{"compound": "rhombohedral GaFeO₃", "space_group": "R3̄", "system": "-3% uniaxial strain along [1-100]", "expt.": "unstrained GaFeO3 (orthorhombic, Pna21): density = 5.53 g/cm³ (single crystal, X-ray density, Ga(2-x)Fe(x)O3 with x near 1, X-ray diffraction)", "method": "PBEsol", "unit cell dimension c [angstrom]": 13.66, "volumetric mass density [g/cm³]": 5.884, "average distance from each atom to its closest neighbor [angstrom]": 1.917, "minimum distance from Ga to its nearest neighbors [angstrom]": 1.921, "longest Ga–X distance (X = first-shell neighbor) [angstrom]": 2.086, "strain averaged over the two transverse directions [%]": 1.054}
{"compound": "Pt10Tl2AsP", "space_group": "Pmmm", "system": "-0.8% uniaxial strain along [100]", "method": "PET-OMAD-S (machine-learned potential)", "energy relative to the unstrained structure [meV/atom]": 0.355, "uniaxial normal stress (compression negative) [GPa]": -0.872}
{"compound": "orthorhombic W₂MoVS₈", "space_group": "Pmm2", "system": "+0.75% biaxial strain in the (010) plane", "method": "GFN1-xTB (tight binding)", "D(E) averaged from about 0.4 eV below to about 0.4 eV above EF [states/eV per atom]": 0.398, "energy relative to the unstrained structure [meV/atom]": 1.144, "half-trace of the in-plane stress tensor (compression negative) [GPa]": 1.310}
{"compound": "tetragonal ordered Al₀.₂₅In₀.₂₅Ga₀.₅As", "space_group": "P4̄m2", "system": "-0.75% uniaxial strain along [110]", "method": "HSE06@PBE", "computed minimum direct band gap [eV]": 1.072}
{"compound": "SiP", "system": "sheet, +2% biaxial strain in its plane", "method": "r2SCAN", "electron band mass [m_0]": 0.28}
{"compound": "trigonal YGaAl₂N₄", "space_group": "P3m1", "method": "PBE", "V/N [Å³ per atom]": 12.7}
{"compound": "cubic LaSrAlTiO₆", "space_group": "F4̄3m", "method": "SevenNet-0 (machine-learned potential)", "remark": "without LO-TO splitting", "ω_max(Γ) [cm-1]": 790}
{"compound": "orthorhombic KCuZrS₃", "space_group": "Cmcm", "system": "+2% biaxial strain in the (100) plane", "method": "PBE", "energy relative to the unstrained structure [meV/atom]": 5.001, "half-trace of the in-plane stress tensor (compression negative) [GPa]": 1.844}
{"compound": "monoclinic NbOI₂", "space_group": "C2", "system": "-3% uniaxial strain along [001]", "method": "MACE-MPA-0+D3(BJ) (machine-learned potential)", "energy relative to the unstrained structure [meV/atom]": 5.565, "uniaxial normal stress (compression negative) [GPa]": -2.170}
{"compound": "hexagonal TiCoSi", "space_group": "P6̄2m", "system": "+1.5% uniaxial strain along [0001]", "method": "LDA", "D(E) averaged from about 0.2 eV below to about 0.2 eV above EF [states/eV per atom]": 0.694}
{"compound": "rhombohedral Sn₂PbSi₂", "space_group": "R3m", "method": "PW91", "computed bandgap energy [eV]": 0.00}
{"compound": "monoclinic ordered NbAs₀.₅P₀.₅", "space_group": "Pc", "system": "+1% uniaxial strain along [010]", "method": "CHGNet 0.3.0+D3(BJ) (machine-learned potential)", "V/N [Å³ per atom]": 16.4}